Q: What does r2SCAN give for ordered CdS<sub>0.2</sub>Te<sub>0.8</sub> (space group R3m) (ε_[1-100] = -1.6%, uniaxial)?
A: The min. optical phonon freq. at Γ (imag. as negative) is 20.71 cm⁻¹.